Computed values

compound; space group; case; theory; remark; result
prereaction complex for Al(CH3)3(g) + SiCl(OSiH3)3(g) → Al(CH3)2Cl(g) + Si(CH3)(OSiH3)3(g); -; "singlet; second reactant: a molecular model of a chloride; surface modeled: silica"; ωB97X-D3(BJ); -; "distance between the Al and C atoms whose bond is broken in the reaction 1.98 Å; MBO of the Al–C bond that breaks in the reaction 1.03; distance between the Si and Cl atoms whose bond is broken in the reaction 2.04 Å; MBO of the Si–Cl bond that breaks in the reaction 1.21; r_Al–Cl (bond formed during the reaction) 4.93 Å; Al-Cl MBO (bond formed on reaction) 0.00"
methyl-functionalized amorphous SiO2 (model of SiOCH) with 2.8 Si-CH3/nm² and 1.4 OH/nm²; -; "reaction O-H* + SiH2(NEt2)2 → O-SiH2(NEt2)* + HNEt2 (SiH2(NEt2)2 = bis(diethylamino)silane) at a full inhibitor layer of (dimethylamino)trimethylsilane (bound by SiMe3(NMe2) + H* → SiC3H9* + C2H7N; 0.7 per nm²), supercell area of 1.45 nm²"; ωB97M-V//r2SCAN+rVV10; "not checked against measurements; a higher saddle may lie on the way; an unconfirmed saddle; one patch of a glass that a learned potential made; the slab may have a lower form"; "apparent barrier (transition state vs. separated reactants) 0.15 eV; activation energy from the adsorbed state 1.02 eV; change in transition-state energy on inhibition, inhibited minus uninhibited, most favourable site on each surface 0.80 eV"
amorphous In-Ga oxide (In:Ga = 1:2); -; "O atom (bonded to 3 In and 1 Ga; 2.90 Å from the defect) at interstitial H (charge +1; as a hydroxyl; nearest metals Ga at 2.3 Å, In at 2.5 Å, Ga at 2.7 Å, Ga at 2.8 Å and In at 3.1 Å)"; HSE06 on r2SCAN geometries; "such values missed their lab check; a learned potential made the glass"; C_Q(¹⁷O) -2.07 MHz
antipolar orthorhombic (Pbca) ZrO2 with Si on 6.25% of the cation sites, with the dopants filling adjacent cation planes in turn, normal to the polar phase's c axis; -; stress-free, Zr30Si2O64 cell; HSE06 on r2SCAN+rVV10 geometries; not checked against measurements; "highest occupied level relative to that of the polar Pca2_1 phase, aligned at the anions -0.29 eV; CBO with respect to the polar Pca21 phase, aligned at the anions -0.23 eV"
Si; -; Fe_Si, charge 0, spin 2, about Cs symmetry, nucleus: Si with 4 Si at 2.35 to 2.36 Å, 5.94 Å from the atom with the most spin, mean of 2 alike; HSE06 hybrid DFT; the isotropic part lacks core polarization; "smallest-magnitude principal value of the ²⁹Si hyperfine tensor -2.92 MHz; middle principal silicon-29 HFC value by magnitude -3.03 MHz; largest-magnitude principal component of A(²⁹Si) -4.99 MHz"
a parallel bilayer of GaS sliding from AbbA BccB to AbbA CaaC stacking; -; sites lettered from the bottom, anions in capitals; DFT-LDA; not checked against measurements; "lattice parameter fixed to that of the isolated monolayer 3.532 Å; change in the vacuum-to-vacuum electric potential difference, top minus bottom 46.7 mV; magnitude of ΔP_2D/2 on switching (out-of-plane dipole per unit area) 0.207 pC/m; sliding energy barrier 13.30 meV per unit cell; sliding barrier per area ΔE/A 1.230 meV/Å^2; maximum interlayer shear stress 308 MPa"
neutral N atom interacting with a neutral V atom in vacuum; -; lowest electronic state found, relative to the separated-atom limit; scalar-relativistic ωB97M-V; not checked against measurements; "pair potential V(r) at r = 0.1 Å 11621.3 eV; pair potential V(r) at r = 0.125 Å 8129.5 eV; pair potential V(r) at r = 0.15 Å 5957.9 eV; pair potential V(r) at r = 0.2 Å 3454.4 eV; pair potential V(r) at r = 0.25 Å 2145.3 eV; pair potential V(r) at r = 0.3 Å 1413.6 eV"
tetragonal Mg; I4/mmm, #139; -; HSE06 hybrid DFT; "not checked against measurements; the lattice has imaginary phonons at 295 K in one or more functionals"; "ρλ along the a axis at constant λ 7.84 ×10⁻¹⁶ Ω m²; (ρ₀λ)_c, constant mean free path 7.85 ×10⁻¹⁶ Ω m²; directionally averaged resistivity–mean free path product, constant-λ approximation 7.85 ×10⁻¹⁶ Ω m²"
AlH2(CH2CHCH2) adsorbed on the Al/Rh-terminated RhAl(110) surface; -; -; RPBE//rev-vdW-DF2; the same calculation in rev-vdW-DF2 missed its lab check; "energy of adsorption (negative = exothermic) -2.44 eV; formation energy relative to Al(s), CH4(g) and H2(g) 1.91 eV"
a free-standing (110) film of 6 cation layers cut from tetragonal (P42/nmc) Hf0.5Zr0.5O2; -; indexed on a 3.6 × 3.6 × 5.2 Å cell, Hf and Zr in alternate planes, with 1 × (O replaced by 2 Cl) on each face per 26 Å² cell; PBEsol on r2SCAN+rVV10 geometries; not checked against measurements; polymorph energy of the bulk from which the slab was cut, measured from the monoclinic (P21/c) bulk 106.6 meV per cation
bare TiN(100) surface; -; ordered monolayer of the thiol C4H10S (R-SH → RS* + ½ H2, R = butyl), molecular coverage 3.2 nm⁻², 2 per periodic cell; optB88-vdW on rev-vdW-DF2 geometries; "this kind of calculation missed its lab check; such changes were mostly too negative; noisy by about 0.05 eV"; work-function modification Δϕ due to the coating 0.81 eV
F in bcc Mo (at the Σ13 (431)[-111] STGB); -; interstitial site, solute coverage 0.99 atoms/nm²; LAK + Landauer transport; "the same calculation in r2SCAN missed its lab check on pure metals' clean boundaries; may not be converged"; "solute contribution to the specific grain boundary resistance 0.065 fΩ m²; areal resistance 0.928 fΩ m²; ⟨R⟩, average electron reflection probability 51.4 %; specific Landauer conductance (per unit area) 0.5541 ×10¹⁵ S/m²"